GaAs, germanium-for-arsenic substitution, defects of charge -1 at 1 × 10²⁰ cm⁻³, no scattering by free electrons or holes; HSE06 (partly with r2SCAN force constants) + T-matrix and Boltzmann transport (remark: the same calculation in r2SCAN missed its lab check on dopants that give free carriers; the defect's scattering is probably a little low; the change in the bonds probably reaches beyond the atoms calculated); lattice thermal conductivity at 200 K: 67.6 W/(m K); lattice thermal conductivity at 400 K: 31.3 W/(m K); lattice thermal conductivity at 600 K: 19.8 W/(m K)
zinc-blende Ge0.5Si0.5, gallium-for-germanium substitution, ordered cell, defect charge -1, defect density 1e20 cm⁻³, scattering by free carriers not included; PBEsol (partly with r2SCAN force constants) + T-matrix and Boltzmann transport (remark: the same calculation in r2SCAN missed its lab check on dopants that give free carriers; the real, disordered material conducts heat much less well); lattice thermal conductivity at 200 K: 151 W/(m K); lattice thermal conductivity at 400 K: 72.7 W/(m K); lattice thermal conductivity at 600 K: 46.3 W/(m K)
rutile SnO2 (space group P42/mnm), Al on Sn's site, charge -1, no free-carrier scattering, 1e20 defects/cm³, averaged over directions; PBEsol (partly with r2SCAN force constants) + T-matrix and Boltzmann transport (remark: the same calculation in r2SCAN missed its lab check on dopants that give free carriers; the defect's scattering is probably a little low); lattice thermal conductivity at 200 K: 48.4 W/(m K); lattice thermal conductivity at 400 K: 23.4 W/(m K); lattice thermal conductivity at 600 K: 15.4 W/(m K)
zinc-blende BP (space group F-43m), Y on B's site, neutral, Y relaxed off the site, 1e20 defects/cm³; HSE06 (partly with r2SCAN force constants) + T-matrix and Boltzmann transport (remark: the same calculation in r2SCAN missed its lab check; may not be converged in the phonon mesh; from a small supercell, whose images affect the defect strongly); lattice thermal conductivity at 200 K: 168 W/(m K); lattice thermal conductivity at 400 K: 95.9 W/(m K); lattice thermal conductivity at 600 K: 74.7 W/(m K)
InP, bismuth-for-indium substitution, defect conc. 1E20/cm³, charge 0; PBEsol (partly with r2SCAN force constants) + T-matrix and Boltzmann transport (remark: the same calculation in r2SCAN missed its lab check; from a small supercell, whose images affect the defect strongly); lattice thermal conductivity at 200 K: 23.0 W/(m K); lattice thermal conductivity at 400 K: 13.3 W/(m K); lattice thermal conductivity at 600 K: 9.23 W/(m K)
Si, substitutional tellurium impurity, defects of charge +2 at 1 × 10²⁰ cm⁻³, no scattering by free electrons or holes; HSE06 (partly with r2SCAN force constants) + T-matrix and Boltzmann transport (remark: the same calculation in r2SCAN missed its lab check on dopants that give free carriers); lattice thermal conductivity at 200 K: 101 W/(m K); lattice thermal conductivity at 400 K: 58.4 W/(m K); lattice thermal conductivity at 600 K: 42.2 W/(m K)
cubic C (space group Fd-3m), substitutional germanium impurity, defect conc. 1E20/cm³, charge 0; HSE06 (partly with r2SCAN force constants) + T-matrix and Boltzmann transport (remark: the same calculation in r2SCAN missed its lab check); lattice thermal conductivity at 200 K: 1030 W/(m K); lattice thermal conductivity at 400 K: 556 W/(m K); lattice thermal conductivity at 600 K: 482 W/(m K)
zinc-blende AlP (space group F-43m), interstitial O, charge -2, no free-carrier scattering, 1e20 defects/cm³; r2SCAN + T-matrix and Boltzmann transport (remark: this method missed its lab check on dopants that give free carriers; the defect's scattering is probably a little low); lattice thermal conductivity at 200 K: 70.4 W/(m K); lattice thermal conductivity at 400 K: 38.9 W/(m K); lattice thermal conductivity at 600 K: 27.9 W/(m K)
4H-SiC, yttrium-for-carbon substitution, 4H phase, Y displaced from the quasi-cubic C site into an interstitial-vacancy-like geometry, +3 charge state, 1×10²⁰ defects per cm³, without phonon-electron scattering, isotropic average; PBEsol (partly with r2SCAN force constants) + T-matrix and Boltzmann transport (remark: the same calculation in r2SCAN missed its lab check on dopants that give free carriers; the defect's scattering is probably a little low; from a small supercell, whose images affect the defect strongly; sensitive to a small gap between the defect's levels); lattice thermal conductivity at 200 K: 175 W/(m K); lattice thermal conductivity at 400 K: 87.7 W/(m K); lattice thermal conductivity at 600 K: 64.2 W/(m K)
monoclinic HfO2, arsenic-for-hafnium substitution, defects of charge -1 at 1×10²⁰ cm⁻³, no scattering by free electrons or holes, mean over crystal directions; r2SCAN + T-matrix and Boltzmann transport (remark: this method missed its lab check on dopants that give free carriers; the defect's scattering is probably a little low; the host's anharmonic force constants fit less well than usual); lattice thermal conductivity at 200 K: 18.0 W/(m K); lattice thermal conductivity at 400 K: 8.78 W/(m K); lattice thermal conductivity at 600 K: 6.01 W/(m K)
AlN, magnesium-for-aluminum substitution, defects of charge -1 at 1×10²⁰ cm⁻³, no scattering by free electrons or holes, mean over crystal directions; r2SCAN + T-matrix and Boltzmann transport (remark: this method missed its lab check on dopants that give free carriers; the defect's scattering is probably a little low); lattice thermal conductivity at 200 K: 511 W/(m K); lattice thermal conductivity at 400 K: 191 W/(m K); lattice thermal conductivity at 600 K: 118 W/(m K)
rhombohedral ZnInGaO4 (space group R3m), boron-for-gallium substitution, ordered structural model, uncharged defects at 1 × 10²⁶ m⁻³, orientation-averaged; r2SCAN + T-matrix and Boltzmann transport (remark: this method missed its lab check; the real, disordered material conducts heat much less well); lattice thermal conductivity at 200 K: 33.2 W/(m K); lattice thermal conductivity at 400 K: 15.0 W/(m K); lattice thermal conductivity at 600 K: 9.86 W/(m K)
ZnO, copper interstitial defect, defects of charge +1 at 1×10²⁰ cm⁻³, no scattering by free electrons or holes, mean over crystal directions; r2SCAN + T-matrix and Boltzmann transport (remark: this method missed its lab check on dopants that give free carriers; the defect's scattering is probably a little low); lattice thermal conductivity at 200 K: 37.9 W/(m K); lattice thermal conductivity at 400 K: 20.9 W/(m K); lattice thermal conductivity at 600 K: 14.2 W/(m K)
MgO (space group Fm-3m), Gd on Mg's site, charge +1, no free-carrier scattering, 1e20 defects/cm³; r2SCAN + T-matrix and Boltzmann transport (remark: this method missed its lab check on dopants that give free carriers; the defect's scattering is probably a little low); lattice thermal conductivity at 200 K: 48.9 W/(m K); lattice thermal conductivity at 400 K: 28.2 W/(m K); lattice thermal conductivity at 600 K: 19.3 W/(m K)
bixbyite In2O3 (space group Ia-3), Al on In's site, S6-symmetric In site, charge +2, no free-carrier scattering, 1e20 defects/cm³; r2SCAN + T-matrix and Boltzmann transport (remark: this method missed its lab check on dopants that give free carriers; the defect's scattering is probably a little low); lattice thermal conductivity at 200 K: 14.4 W/(m K); lattice thermal conductivity at 400 K: 7.62 W/(m K); lattice thermal conductivity at 600 K: 5.43 W/(m K)
AlSb, carbon-for-antimony substitution, defects of charge -1 at 1 × 10²⁰ cm⁻³, no scattering by free electrons or holes; HSE06 (partly with r2SCAN force constants) + T-matrix and Boltzmann transport (remark: the same calculation in r2SCAN missed its lab check on dopants that give free carriers; the defect's scattering is probably a little low); lattice thermal conductivity at 200 K: 36.2 W/(m K); lattice thermal conductivity at 400 K: 21.2 W/(m K); lattice thermal conductivity at 600 K: 15.3 W/(m K)
GaN, selenium-for-nitrogen substitution, defects of charge +1 at 1×10²⁰ cm⁻³, no scattering by free electrons or holes, mean over crystal directions; PBEsol (partly with r2SCAN force constants) + T-matrix and Boltzmann transport (remark: the same calculation in r2SCAN missed its lab check on dopants that give free carriers; the defect's scattering is probably a little low); lattice thermal conductivity at 200 K: 167 W/(m K); lattice thermal conductivity at 400 K: 90.1 W/(m K); lattice thermal conductivity at 600 K: 63.7 W/(m K)
cubic BAs, zinc interstitial defect, defects of charge +2 at 1 × 10²⁰ cm⁻³, no scattering by free electrons or holes; PBEsol (partly with r2SCAN force constants) + T-matrix and Boltzmann transport (remark: the same calculation in r2SCAN missed its lab check on dopants that give free carriers); lattice thermal conductivity at 200 K: 185 W/(m K); lattice thermal conductivity at 400 K: 106 W/(m K); lattice thermal conductivity at 600 K: 82.5 W/(m K)
monoclinic Ga2O3, carbon-for-gallium substitution, tetrahedral Ga site, +1 charge state, off-center C, free-carrier scattering neglected, defect concentration 1 × 10²⁰ cm⁻³, directionally averaged; HSE06 (partly with r2SCAN force constants) + T-matrix and Boltzmann transport (remark: the same calculation in r2SCAN missed its lab check on dopants that give free carriers; the defect's scattering is probably a little low); lattice thermal conductivity at 200 K: 19.7 W/(m K); lattice thermal conductivity at 400 K: 9.97 W/(m K); lattice thermal conductivity at 600 K: 6.83 W/(m K)
AlAs, titanium-for-aluminum substitution, defects of charge +1 at 1 × 10²⁰ cm⁻³, no scattering by free electrons or holes; r2SCAN + T-matrix and Boltzmann transport (remark: this method missed its lab check on dopants that give free carriers; the defect's scattering is probably a little low); lattice thermal conductivity at 200 K: 62.0 W/(m K); lattice thermal conductivity at 400 K: 35.8 W/(m K); lattice thermal conductivity at 600 K: 25.5 W/(m K)
corundum (Al2O3), rhenium-for-aluminum substitution, charge state +1, 3 unpaired electrons, free-carrier scattering neglected, defect concentration 1 × 10²⁰ cm⁻³, directionally averaged; PBEsol (partly with r2SCAN force constants) + T-matrix and Boltzmann transport (remark: the same calculation in r2SCAN missed its lab check on dopants that give free carriers; the defect's scattering is probably a little low; leaves out scattering by the defect's spin or reorientation; may not be converged in the phonon mesh); lattice thermal conductivity at 200 K: 36.3 W/(m K); lattice thermal conductivity at 400 K: 18.5 W/(m K); lattice thermal conductivity at 600 K: 13.0 W/(m K)
rutile GeO2 (space group P42/mnm), Al on Ge's site, charge -1, no free-carrier scattering, 1e20 defects/cm³, averaged over directions; r2SCAN + T-matrix and Boltzmann transport (remark: this method missed its lab check on dopants that give free carriers; the defect's scattering is probably a little low); lattice thermal conductivity at 200 K: 85.4 W/(m K); lattice thermal conductivity at 400 K: 35.1 W/(m K); lattice thermal conductivity at 600 K: 22.2 W/(m K)
β-Si3N4, carbon-for-silicon substitution, q = -2, C relaxed off-site, no electron–phonon scattering, defect density 1e20 cm⁻³, isotropic average; PBEsol (partly with r2SCAN force constants) + T-matrix and Boltzmann transport (remark: the same calculation in r2SCAN missed its lab check on dopants that give free carriers; the defect's scattering is probably a little low; this method makes the pure crystal's conductivity far too high); lattice thermal conductivity at 200 K: 135 W/(m K); lattice thermal conductivity at 400 K: 69.8 W/(m K); lattice thermal conductivity at 600 K: 48.0 W/(m K)
GaP, fluorine-for-phosphorus substitution, neutral, off-site F, vacancy–interstitial-like, defect concentration 1×10²⁰ cm⁻³; r2SCAN + T-matrix and Boltzmann transport (remark: this method missed its lab check); lattice thermal conductivity at 200 K: 45.5 W/(m K); lattice thermal conductivity at 400 K: 25.7 W/(m K); lattice thermal conductivity at 600 K: 18.8 W/(m K)
InAs, gallium-for-indium substitution, defect conc. 1E20/cm³, charge 0; HSE06 (partly with r2SCAN force constants) + T-matrix and Boltzmann transport (remark: the same calculation in r2SCAN missed its lab check); lattice thermal conductivity at 200 K: 34.9 W/(m K); lattice thermal conductivity at 400 K: 16.7 W/(m K); lattice thermal conductivity at 600 K: 10.5 W/(m K)